First-principles data

| compound | symmetry | case | theory | remark | result |
|---|---|---|---|---|---|
| SrMg3SiN4 | I41/a | C on N's site, site 16f at 0.05 0.08 0.2 | r²SCAN with HSE06 band edges | - | (0/+) charge transition level above the VBM 0.98 eV; (0/+) charge transition level below the CBM 2.79 eV; (-/0) charge transition level above the VBM 1.61 eV; (-/0) charge transition level below the CBM 2.15 eV |
| 4H-SiC | - | S–C complex (S_{C}–C_{i}) | r2SCAN meta-GGA | S_C–C_i(+3) is lower with its parts further apart; the host may rearrange around S_C–C_i(+3); S_C–C_i(+2) is lower with its parts further apart | (2+/3+) charge transition level above the VBM 0.22 eV |
| rocksaline MgMoN2 | - | substitutional C impurity at the N site (C_{N}) | r²SCAN with HSE06 band edges | - | (-/0) charge transition level above the VBM 0.03 eV; (-/0) charge transition level below the CBM 1.22 eV |
| chalcopyrite CdSnAs2 | I-42d | substitutional Al impurity at the Sn site (Al_{Sn}) | r²SCAN+rVV10 with HSE06 band edges | - | (-/0) charge transition level above the VBM 0.02 eV; (-/0) charge transition level below the CBM 0.25 eV |